Calculated properties

When a bilayer of SnSSe (S-Sn-Se from the bottom) on SnSSe (Se-Sn-S from the bottom) with its upper layer shifted 5/12 of the cell's long diagonal from AcB BaC stacking (sites lettered from the bottom, anions in capitals, AcB CbA is at 1/3) is calculated with r²SCAN+rVV10 (remark: not checked against measurements), the stacking energy relative to AcB CbA is 7.76 meV per unit cell and the distance from the top atomic plane of the lower layer to the bottom atomic plane of the upper layer is 3.155 angstrom.